ferroelectric orthorhombic hafnium oxide, complex of an Y dopant on a Hf site and a Mg dopant on a Hf site
functional: HSE06
acceptor level (0/-1) above Ev: 0.92 eV
acceptor level (0/-1) below Ec: 5.16 eV
transition level (-1/-3) above Ev: 1.63 eV
transition level (-1/-3) below Ec: 4.45 eV

Cd4Se3S (Pmn21, #31), missing Cd atom, site 2a at 0 0.16 0
functional: r2SCAN+rVV10 with HSE06 band edges
remark: further charges may be stable
double acceptor level (-1/-2) above Ev: 1.02 eV
double acceptor level (-1/-2) below Ec: 0.71 eV